HSE06 ΔSCF on r2SCAN geometries run on amorphous InGaZnO4 of low density (5.53 g/cm³), In atom (neighbours O at 2.10, 2.12, 2.14, 2.22, 2.36 and 2.46 Å; nearest metal Zn at 3.07 Å; 3.0 Å from the defect) at an O vacancy (charge +2; the missing O was bonded to 2 In and 1 Ga; nearest metals In at 2.5 Å, Ga at 3.0 Å, In at 3.0 Å, Zn at 3.1 Å and In at 3.3 Å) (remark: not checked against measurements; a learned potential made the glass; without the cell's charged background, about 0.2 eV higher per unit of positive charge) finished: In 3d chemical shift in binding energy, referenced to the average of all In sites in the defect-free film = 0.14 eV